Simulation summary

Calculations on vacancies created by randomly removing Ca atoms in CaSi (Cmcm) (6.2 per 100 lattice sites, or 12% of the Ca sites) with DFT-PBEsol yield a smallest nearest-neighbour separation between calcium atoms of 3.46 Å, a minimum Ca–Si nearest-neighbor distance of 2.88 Å and a smallest nearest-neighbour separation between silicon atoms of 2.32 Å.
With DFT-PBEsol, we obtain for randomly placed Al atoms on Ca sites in Al2Ca (Fd-3m) (5.9 per 100 lattice sites, or 18% of the Ca sites) a smallest nearest-neighbour separation between calcium atoms of 3.38 Å, a minimum Ca–Al nearest-neighbor distance of 3.14 Å and a smallest nearest-neighbour separation between aluminum atoms of 2.69 Å.